Calculated properties

* Sr2RuIrSi2 (space group P-4m2): r²SCAN total magnetic moment per atom 0.10 μB per atom
* Ca8Fe5Al3O20 (space group P1): r²SCAN+U total magnetic moment per atom 0.00 μB per atom
* triclinic Fe5Bi4LaO15 (space group P1, no. 1): r²SCAN+U total magnetic moment per atom 0.00 μB per atom
* cubic FeK2IO6 (space group Fm-3m, no. 225): r²SCAN total magnetic moment per atom 0.00 μB per atom
* tetragonal Sr4Ba11 (space group P4_2/mnm, no. 136): r²SCAN total magnetic moment per atom 0.00 μB per atom
* monoclinic Zn3Mn2Ti4C3 (space group C2/c, no. 15): r²SCAN total magnetic moment per atom 0.41 μB per atom
* Ni2As2O7 (space group P1): r²SCAN+U total magnetic moment per atom 0.00 μB per atom
* CeAg2In (space group Fm-3m): r²SCAN total magnetic moment per atom 0.00 μB per atom